With PBE0-D3(BJ) on r2SCAN+rVV10 geometries, we obtain for one H2 molecule in fluorosilicate glass (SiOF) with 7% F (modelled as Si36F8O68) (at one cell's lowest site, centred 2.97 Å from the nearest atom of the undisturbed glass, closest contact H to F 2.82 Å) (remark: not checked against measurements; the glass is a bond-switching model) a solution energy (relative to the free gas, negative if bound) of -0.14 eV.
With RPBE on r2SCAN geometries, we obtain for a Ru-on-C substitution in hexagonal Ti₃SiC₂ (titanium silicocarbide) (P6₃/mmc, No. 194) (remark: not checked against measurements) a defect formation energy of dissolved Ru, carbon chemical potential from diamond, Ru from its bulk of 5.31 eV.
With r2SCAN, we obtain for Al on W's site in W2N (I41/amd) (remark: not checked against measurements; the host's order may not be its lowest; the ideal crystal is unstable in this method) a dissolution energy of Al with elemental bulk Al and W as reference states of -0.63 eV.
Calculations on an extra Zn atom in amorphous MgAl2O4 (charge +1, Fermi level at mid-gap, mean over cells' lowest sites) with PBEsol on r2SCAN geometries (remark: not checked against measurements; a learned potential made the glass) yield an incorporation energy with respect to bulk Zn of 1.39 eV and a solution energy relative to an isolated Zn atom of -0.19 eV.
With PBEsol on r2SCAN geometries, we obtain for a Mo-on-Hf substitution in cubic HfN (hafnium mononitride) (Fm-3m, No. 225) (rich limits set by the pure elements or spontaneous vacancies, ignoring other compounds) (remark: not checked against measurements) a dissolution energy of Mo from bulk Mo (Hf-rich) of 2.50 eV and a dissolution energy of Mo from bulk Mo (N-rich) of 0.60 eV.
With RPBE on rescaled r2SCAN geometries, we obtain for B in an interstitial position in cubic OsAl (Pm-3m, No. 221) (most stable site, B next to 2 Al and 4 Os, B taken from B2H6 with release of H2) (remark: not checked against measurements) a solution energy E_sol excluding zero-point energy of 1.10 eV and a solution energy including r2SCAN zero-point energy of 0.81 eV.
With rev-vdW-DF2 on r2SCAN+rVV10 geometries, we obtain for one NH3 molecule in amorphous SiO₂ (OH/Si = 1/6, modeled as Si₃₆O₇₅H₆) (at one cell's lowest site, centred 2.25 Å from the nearest atom of the undisturbed glass, closest contact N to H 1.60 Å) (remark: not checked against measurements; the glass is a bond-switching model) a solution energy (relative to the free gas, negative if bound) of -0.83 eV.
Calculations on a Fe-on-Al substitution in tetragonal CuAl₂ (copper dialuminide) (I4/mcm, No. 140) (rich limits set by the pure elements or spontaneous vacancies, ignoring other compounds) with PBEsol on r2SCAN geometries (remark: not checked against measurements) yield a dissolution energy of Fe from bulk Fe (Cu-rich) of 0.68 eV and a dissolution energy of Fe from bulk Fe (Al-rich) of 0.94 eV.